{"formula": "Cu₂O(100) with 5.6 bridging OH/nm² (model of native copper oxide)", "case": "(cyclopentadienyl)trimethoxohafnium adsorbed, 10 Pa gas pressure, 1.43 nm² cell", "xc": "transition-state theory on HSE06-D3(BJ)//r2SCAN+rVV10", "remark": "not checked against measurements", "log10(θ) at adsorption-desorption equilibrium for the intact molecule, 250 °C, reactions ignored": -5.7}
{"formula": "amorphous TiO₂ surface bearing 4.1 OH groups per nm²", "case": "MoO2Cl2 adsorbed on a full inhibitor layer of butanethiol (bound by BuSH + OH* → C4H9S* + H2O; 2.7 per nm²), less one molecule per cell,, 10 Pa gas pressure, 1.46 nm² cell", "xc": "transition-state theory on r2SCAN+rVV10", "remark": "not checked against measurements; one patch of a glass that a learned potential made; with estimated vibrations", "log10(θ) at adsorption-desorption equilibrium for the intact molecule, 400 °C, reactions ignored": -2.4}
{"formula": "bare W(110)", "case": "TaCl5 adsorbed on a full inhibitor layer of aniline (bound by aniline → C6H6N* + ½ H2; 2.0 per nm²), 1.48 nm² cell, gas at 10 Pa", "xc": "transition-state theory on r2SCAN+rVV10", "remark": "not checked against measurements; the inhibitors move aside, over an unknown barrier; with estimated vibrations", "log10(θ) at adsorption-desorption equilibrium for the intact molecule, 400 °C, reactions ignored": 0.0}
{"formula": "amorphous SiO₂ surface bearing 4.1 OH groups per nm²", "case": "MoCl5 adsorbed on a full inhibitor layer of (dimethylamino)trimethylsilane (bound by SiMe3(NMe2) + H* → SiC3H9* + C2H7N; 2.8 per nm²), 10 Pa gas pressure, 1.45 nm² cell", "xc": "transition-state theory on rev-vdW-DF2//r2SCAN+rVV10", "remark": "not checked against measurements; one patch of a glass that a learned potential made; the slab has a lower form; with estimated vibrations", "log10(θ) at adsorption-desorption equilibrium for the intact molecule, 400 °C, reactions ignored": -9.7}
{"formula": "Cu(111) (clean surface)", "case": "tetrakis(dimethylamido)hafnium adsorbed on a full inhibitor layer of ethanethiol (bound by EtSH → C2H5S* + ½ H2; 6.1 per nm²), 10 Pa gas pressure, 1.48 nm² cell", "xc": "transition-state theory on rev-vdW-DF2//r2SCAN+rVV10", "remark": "not checked against measurements; with estimated vibrations", "log10(θ) at adsorption-desorption equilibrium for the intact molecule, 250 °C, reactions ignored": -11.9}
{"formula": "NH₂/NH-terminated amorphous Si₃N₄ (4.3 NH₂/nm², 4.3 NH/nm²)", "case": "RuO4 adsorbed on a full inhibitor layer of HCOOH (bound by HCOOH + NH2* → CHO2* + NH3; 4.3 per nm²), 10 Pa gas pressure, 1.16 nm² cell", "xc": "transition-state theory on rev-vdW-DF2//r2SCAN+rVV10", "remark": "not checked against measurements; one patch of a glass that a learned potential made; the slab has a lower form; with estimated vibrations", "log10(θ) at adsorption-desorption equilibrium for the intact molecule, 250 °C, reactions ignored": -8.0}
{"formula": "amorphous Ta₂O₅ surface bearing 4.7 OH groups per nm²", "case": "H2O adsorbed on a full inhibitor layer of butylphosphonic acid (bound by BuPO3H2 + OH* → PC4H10O3* + H2O; 4.7 per nm²), 10 Pa gas pressure, 1.27 nm² cell", "xc": "transition-state theory on ωB97M-V//r2SCAN+rVV10", "remark": "r2SCAN+rVV10 missed its lab check on layers' densities and losses; one patch of a glass that a learned potential made; the reference surface relaxed to a lower form; the slab has a lower form", "log10(θ) at adsorption-desorption equilibrium for the intact molecule, 250 °C, reactions ignored": -6.5}
{"formula": "Mo(110) (clean surface)", "case": "tricarbonyl(cycloheptatriene)molybdenum adsorbed on a full inhibitor layer of acetylacetone (enol) (bound by Hacac → C5H7O2* + ½ H2; 3.3 per nm²), less one molecule per cell,, 10 Pa gas pressure, 1.54 nm² cell", "xc": "transition-state theory on optB88-vdW//r2SCAN+rVV10", "remark": "not checked against measurements; with estimated vibrations", "log10(θ) at adsorption-desorption equilibrium for the intact molecule, 250 °C, reactions ignored": -3.7}